Computed values

(001)-oriented ferroelectric PbTiO3 film (P4mm) sandwiched between short-circuited cobalt-terminated CoAl(001) electrodes, 16 cation planes, TiO2/PbO terminated (bottom/top), CsCl-type CoAl electrodes strained to the film, abrupt monodomain model, P pointing toward the top interface by r²SCAN+rVV10 (remark: not checked against measurements; carriers spilled into the film in r2SCAN+rVV10, so barriers and fields reflect a pinned band edge, not the interface) -> out-of-plane polarisation at the film centre normalised to the bulk value 80 %
(001)-oriented polar orthorhombic Hf0.5Zr0.5O2 (space group Pca2_1) between short-circuited titanium-terminated TiN(111) electrodes, N = 8 cation planes, ordered alloy, strained rock-salt TiN fitted to the film, atomically sharp single-domain model, polarization referenced to cubic fluorite, Pt replacing the electrode metal in the plane touching the top interface, polarization directed away from the top interface by r²SCAN+rVV10 (remark: not checked against measurements; an electrode reconstructed; the film became distorted at an interface) -> out-of-plane polarisation at the film centre normalised to the bulk value 54 %
(001)-oriented polar orthorhombic ZrO2 (space group Pca2_1) between short-circuited titanium-terminated TiN(111) electrodes, 8 cation planes thick, rock-salt TiN strained to fit the film, abrupt single-domain model, polarization counted from cubic fluorite, with 1/2 F added for each outermost cation at its top interface, polarized toward the top interface by r²SCAN+rVV10 (remark: not checked against measurements) -> out-of-plane polarisation at the film centre normalised to the bulk value 97 %
a shorted capacitor of wurtzite Al0.67Sc0.33N (0001) on Pt(111) and under Zr-ended ZrN(111), 8 cation planes thick, ordered alloy with zigzag chains of the rarer cation, fcc Pt and rock-salt ZrN strained to fit the film, abrupt single-domain model, polarized toward the top interface by r²SCAN+rVV10 (remark: not checked against measurements) -> out-of-plane polarisation at the film centre normalised to the bulk value 92 %
a shorted capacitor of wurtzite ZnO (0001) between Mo-ended MoN(0001) electrodes, 8 cation planes thick, NiAs-type MoN strained to fit the film, single domain by r²SCAN+rVV10 (remark: not checked against measurements; an interface reacted; a band edge is near the Fermi level in r2SCAN+rVV10, so carriers may spill into the film) -> out-of-plane polarisation at the film centre normalised to the bulk value 99 %
Ni(111)/wz-Al0.86Sc0.14N(0001)/Ni(111) heterostructure under short-circuit conditions, film: 8 cation layers, single domain, alloy ordering: zigzag minority-cation chains, electrodes: FCC Ni strained to film, interfaces: abrupt by r²SCAN+rVV10 (remark: not checked against measurements) -> out-of-plane polarisation at the film centre normalised to the bulk value 101 %